DFT results

Formula, Symmetry, Functional, E_form [eV/atom]
Li2PdS2, Immm, r2SCAN+rVV10, -1.0